| formula | space group | functional | bulk modulus [GPa] |
|---|---|---|---|
| HfAuCuAl | F-43m | MACE-MPA-0 (machine-learned potential) | 133 |
| SnHgAu2Te4 | I-42m | PBEsol | 51 |
| CdMg3SSeTe2 | Cm | PBEsol | 44 |
| NiPtRuTa | Pmmm | PBEsol | 284 |
| AuLaSe2 | Pnnm | PET-OMat-S (machine-learned potential) | 40 |
| VWTa2 | P4/mmm | PET-OMAD-S (machine-learned potential) | 195 |
| NbW2Sb | P42/mmc | PBEsol | 237 |
| Bi4Mg4RbCs3 | I4mm | PBEsol | 18 |
| AlPtV | F-43m | PBEsol | 171 |
| NbGaO4 | F-43m | PBEsol | 91 |
| SnGa4 | C2/m | PBEsol | 53 |
| Bi4Te4SeS | P2/m | rVV10 | 34 |
| Cd3BeS2Se2 | R3m | PET-OMAD-S (machine-learned potential) | 60 |
| Co2PtTi3 | P4/mmm | PET-OMat-S (machine-learned potential) | 171 |
| ZnLi2Si | F-43m | PBEsol | 62 |
| NiRuMo2 | I4/mmm | MACE-MPA-0 (machine-learned potential) | 250 |
| Au2AgSn | P4/mmm | PET-OMat-S (machine-learned potential) | 89 |
| Sn3P4 | P-43m | PBEsol | 43 |
| Ni2LaSi2 | I4/mmm | PET-OMAD-S (machine-learned potential) | 118 |
| Hg2ZnTe3 | Imm2 | PET-OMAD-S (machine-learned potential) | 43 |
| CuRhAgSi | F-43m | PBEsol | 190 |
| La3Ca | P-6m2 | PBEsol | 25 |
| HgZn3Te3S | Cm | Stillinger-Weber (force field) | 63 |
| Zr2NTe | P63/mmc | PBEsol | 151 |